First-principles data

With LAK on r2SCAN geometries, we obtain for a Zn atom (bonded to 3 O; to 4 O without the defect; 1.68 Å from the defect) at an O vacancy with one H 2.1 Å away (charge -1; as H on metal; the missing O was bonded to 2 In and 2 Zn; the metals nearest to the vacant site are Zn at 1.7 Å, In at 2.0 Å, Zn at 2.3 Å, In at 2.6 Å and Zn at 2.6 Å) in indium zinc oxide (amorphous, 1 In per 3 Zn) (remark: such values missed their lab check; a learned potential made the glass; it may ionize in a larger cell; metals trap two of the electrons, and in HSE06 such forms are almost never as stable as charge +1) a ⁶⁷Zn quadrupolar coupling constant C_Q of 15.8 MHz.
With LAK on r2SCAN geometries, we obtain for a Zn atom (bonded to 4 O; 3.49 Å from the defect) at an O vacancy (charge 0; the missing O was bonded to 1 Ga and 3 Zn; nearest metals Zn at 1.4 Å, Ga at 1.7 Å, Zn at 2.5 Å, Zn at 2.7 Å and Zn at 2.8 Å) in gallium zinc oxide (amorphous, 1 Ga per 2 Zn) (remark: such values missed their lab check; a learned potential made the glass; the sign means little, as η is near 1) a ⁶⁷Zn quadrupolar coupling constant C_Q of 22.5 MHz.